Task: estimate the r2SCAN meta-GGA result for the barium cobalt niobium nitride BaCo2NbN3 [P-4m2].
Answer: average volume per atom 14.3 Å³/atom

Task: estimate the r2SCAN meta-GGA result for the titanium ruthenium germanide Ti4RuGe [Cmc21].
Answer: enthalpy of formation -0.46 eV per atom

Task: estimate the r2SCAN meta-GGA result for the iron carbide Fe3C [R-3c].
Answer: magnetic moment per atom 1.74 μB per atom
In experiments on Fe3C (cementite, Pnma), the saturation moment per atom is 1.2 μB (291 K, average per Fe atom at 18 C).

Task: estimate the r2SCAN meta-GGA result for chernovite-(Y) (YAsO4).
Answer: rigidity modulus 60 GPa and Young's modulus 156 GPa

Q: What does r2SCAN meta-GGA give for ZnSiO2 [Ima2]?
A: The enthalpy of formation is -1.74 eV per atom.

Q: What does a test of r2SCAN+U's magnetic order (no splitting calculated) give for melanothallite (Cu2OCl2) (remark: not an altermagnet)?
A: The mean AM spin splitting at the HSE06 level is 0.000 eV.

Task: estimate the r2SCAN+U+rVV10 result for MnBr2 [R-3m].
Answer: maximum local magnetic moment 4.57 Bohr magnetons, net magnetization 0.00 T and energy of the lowest non-ferromagnetic order relative to the ferromagnetic state -1 meV per magnetic atom
As measured, MnBr2 (CdI2 type, P-3m1) has an ordered moment of 5 μB (for Mn).

Task: estimate the r2SCAN meta-GGA result for the iron silicide Fe5Si [P-3m1].
Answer: average volume per atom 11.5 Å³/atom